At the DFT-PBE level, Cr2TiO6 (P42/mnm) shows a mean atomic volume of 10.0 Å^3/atom.